DFT results

- a-Se36Ge35Te29: r2SCAN+rVV10 (remark: a learned potential made the glass) mean Z*_Ge 2.28 e, mean Z*_Se -1.57 e, mean Z*_Te -0.79 e
- a-Se84Sb9As7: r2SCAN+rVV10 (remark: a learned potential made the glass) mean Z*_As 1.76 e, mean Z*_Sb 2.67 e, mean Z*_Se -0.43 e
- a-B2O3-CaO (47.3 mol% CaO, balance B2O3): r2SCAN+rVV10 (remark: a learned potential made the glass) mean Z*_B 2.19 e, mean Z*_Ca 2.38 e, mean Z*_O -1.68 e
- a-HfO2-Al2O3-ZrO2 (22 mol% Al2O3 and 8.5 mol% ZrO2, balance HfO2): r2SCAN+rVV10 (remark: a learned potential made the glass) mean Z*_Al 2.97 e, mean Z*_Hf 4.82 e, mean Z*_O -2.30 e, mean Z*_Zr 4.95 e